Calculated properties

DFT (r2SCAN) gives the (1 1 0) facet of AuSnSb2 (No. 122) (thickness t = 4.5 Å) a mean nearest-neighbor separation of 2.671 Å, a film thickness t from the outermost nuclear positions of 2.984 Å and a minimum atomic pair distance r_min of 2.619 Å.

r²SCAN+SOC predicts that neutral V_Pt in YRhPt2 (No. 123) (periodic cell with 32 atoms) has an electronic DOS in a window of about ±0.4 eV centered on the Fermi energy of 0.821 states/eV per atom.

DFT (PBEsol) gives KPbF2Br (No. 63) a calculated minimum vertical band gap of 4.164 eV.

SG4 predicts that the (1 1 0) facet of Zr5Zn (No. 123) (thickness t = 8.9 Å) has an electronic DOS in a window of about ±0.2 eV centered on the Fermi energy of 1.531 states/eV per atom.